Crystal	Case	Theory	Remark	Result
Si(100)-(2×1) surface with every surface dimer terminated by one H per atom	etch step (*O)2(*SiH)SiF + HF(g) → (*O)2SiF2 + *SiH2 (HF breaking the Si-Si dimer bond; O inserted in two of its back bonds), 1.18 nm² supercell	transition-state theory on RPBE//r2SCAN+rVV10	r2SCAN+rVV10 missed its lab check on barriers	log10 of the gas-surface reaction rate per open site in s⁻¹ at 1 Torr and 25 °C, gas phase as the initial state -23.3; log10 of the gas-surface reaction rate per open site in s⁻¹ at 1 Torr and 250 °C, gas phase as the initial state -12.1; log10 of the gas-surface reaction rate per open site in s⁻¹ at 1 Torr and 600 °C, gas phase as the initial state -6.0
amorphous SiO<sub>2</sub> with a surface OH concentration of 4.1 × 10¹⁴ cm⁻²	etch step (*O)2SiF2 + MeOH(g) → (*O)SiF2(OCH3) + *OH (MeOH breaking the Si-O back bond; once the site has reacted with 1 HF), at the silicon atom that originally has 1.57 and 1.58 Å Si-F bonds and 1.59 and 1.61 Å Si-O bonds, losing the 1.61 Å bond, 1.45 nm² per cell	transition-state theory on HSE06-D3(BJ)//r2SCAN+rVV10 with a ωB97M-V cluster correction	r2SCAN+rVV10 missed its lab check on barriers; a higher saddle may lie on the way; one patch of a glass that a learned potential made; one site of one small amorphous model; the surface is metastable, as it has a lower form	log10 of the elementary-step rate per free surface site in s⁻¹ from the gas at p = 1 Torr and T = 250 °C -6.0; log10 of the elementary-step rate per free surface site in s⁻¹ from the gas at p = 1 Torr and T = 600 °C -2.9; log base 10 of the per-second reaction rate constant of the adsorbed species at 25 °C -13.9; log base 10 of the per-second reaction rate constant of the adsorbed species at 250 °C -2.9; log base 10 of the per-second reaction rate constant of the adsorbed species at 600 °C 3.0